Within r²SCAN, Ag on AlGaN2(000-1) is found to have an interface energy of 2.09 J/m^2.

Within r2SCAN with HSE06 band edges, a GdSi/GaP(001) stack (remark: this method failed a lab check: a barrier's change between two contacts on one III–V crystal; this method failed a lab check: a barrier's change between two nitrides or other such compounds on Si or Ge; 4f levels left out) is found to have an electron Schottky barrier of 0.83 eV and a hole Schottky barrier of 1.40 eV.

a PtAl<sub>2</sub>/GaN(000-1) stack was studied in r²SCAN, where its interface energy equals 0.47 J/m^2.

a CoAl/Ge(111) stack was studied in r²SCAN, where its interface energy equals 1.12 J/m^2.

Within r2SCAN+rVV10 with HSE06 band edges, cubic ZrC(100) deposited on monoclinic SrSiO<sub>3</sub>(11-1) (remark: this method failed a lab check: a barrier's change between two metals on one substrate) is found to have an electron Schottky barrier of 2.29 eV and a hole Schottky barrier of 4.16 eV.

Al0.125Ga0.875As0.5625P0.4375/Ge0.96875Sn0.03125 on Ge(110) was studied in HSE06+SOC, where its valence band offset (first layer relative to the second layer) equals -0.883 eV, its calculated band gap E<sub>g</sub> of the first layer equals 1.731 eV and its calculated band gap E<sub>g</sub> of the second layer equals 0.579 eV.

Within a dielectric-dependent hybrid+SOC, the β-Ga<sub>1.75</sub>Al<sub>0.25</sub>O<sub>3</sub>/β-AlGa<sub>0.75</sub>In<sub>0.25</sub>O<sub>3</sub> interface grown on β-Ga<sub>2</sub>O<sub>3</sub>(001) (remark: this method failed a lab check: barrier for holes) is found to have a valence band offset (first layer relative to the second layer) of 0.113 eV.

Within r2SCAN+rVV10, cubic NbN(100) on a monoclinic B<sub>4</sub>C(010) substrate is found to have a d<sub>min</sub> (film–substrate) of 1.55 Å and an interface dipole (ID) of -1.58 eV.